Calculated properties

Q: What does DFT-LDA give for Rb3Cs3Cl2Br4 (space group C2, monoclinic) (remark: doubtful: it includes the strain energy of another functional's geometry)?
A: The energy of mixing from Cs3ClBr2 and Rb3ClBr2 in the Immm structure is 4.121 meV/atom.